Q: What does r2SCAN give for Ba2Ga7Si (P-4m2)?
A: The formation enthalpy is -0.45 eV/atom.

Task: estimate the r2SCAN+rVV10 result for Ba2SnAsP (P21/m).
Answer: calculated direct band gap with SOC 0.28 eV

Q: What does r2SCAN+rVV10 give for ulexite (NaCaB5O6(OH)6·5H2O)?
A: The principal component of the electric field gradient at the sodium site is 0.46 ×10²¹ V/m², the EFG asymmetry parameter η at the Na site is 0.87, the absolute value of the nuclear quadrupole coupling constant of sodium is 1.16 MHz, the highest nuclear quadrupole resonance frequency of sodium is 0.651 MHz, the principal component of the electric field gradient at the calcium site is 1.16 ×10²¹ V/m² and the EFG asymmetry parameter η at the Ca site is 0.57.

Q: What does r2SCAN give for Cm2SCl4 (C2/c)?
A: The principal component of the electric field gradient at the sulfur site is 1.75 ×10²¹ V/m², the EFG asymmetry parameter η at the S site is 0.26, the absolute value of the nuclear quadrupole coupling constant of sulfur is 2.93 MHz and the highest nuclear quadrupole resonance frequency of sulfur is 1.48 MHz.